crystal	space group	case	method	remark	²⁹Si isotropic hyperfine coupling constant [MHz]	silicon-29 dipolar hyperfine coupling constant (A∥ − A_iso)/2 [MHz]
alpha-quartz SiO2	P3221	vacancy of O next to a vacancy of O, charge +1, spin 1/2, about C1 symmetry, nucleus: Si with 3 O at 1.62 to 1.64 Å and 1 Si at 2.41 Å, 2.41 Å from the atom with the most spin	r²SCAN on HSE06 geometries	this charge is never the stable one; the isotropic part lacks core polarization	-283	-13.5